The reaction O-H* + MoOF4 → O-MoOF3* + HF at a full inhibitor layer of bis(dimethylamino)dimethylsilane (bound by SiMe2(NMe2)2 + H* → SiC4H12N* + C2H7N; 2.1 per nm²) on amorphous SiO2 with 4.1 OH per 100 Å² of surface (1.45 nm² cell, gas at 10 Pa) was studied in transition-state theory on r²SCAN+rVV10 (remark: not checked against measurements; one patch of a glass that a learned potential made; the slab has a lower form; with estimated vibrations), where its log10 of the net turnover frequency in s⁻¹ at 250 °C, neglecting competing reactions equals -1.5, its log10 of the net turnover frequency in s⁻¹ at 400 °C, neglecting competing reactions equals -1.4 and its log10 of the net turnover frequency in s⁻¹ at 550 °C, neglecting competing reactions equals -1.3.